* OH-terminated α-Al₂O₃(1-102) with terminal and bridging OH densities of 4.1 and 4.1 nm⁻², respectively, surface Al atom (bonded to 5 O, and to O of the adsorbate; 1.6 Å below the adsorbate-free surface's top heavy atom) beside intact adsorbed EtOH, adsorbed at a surface density of 0.82 × 10¹⁴ per cm²: r²SCAN on r²SCAN+rVV10 geometries Bader charge of Al (ground state) 2.51 e, Bader charge of Al (with the core hole, counting its charge) 2.96 e